| crystal | case | theory | remark | -1/-2 CTL referenced to the VBM of amorphous InGaZnO4 [eV] |
|---|---|---|---|---|
| substitutional zinc (Zn_Si) near the interface in an amorphous SiO2-on-InGaZnO4 stack, both layers amorphous | interface 2, depth 0.5 Å into a-SiO2, 4 oxygen neighbors | TASK | one site in one model; includes a wider rearrangement of the stack; not converged with the cell's size; the same calculation in HSE06 missed its lab check | 0.42 |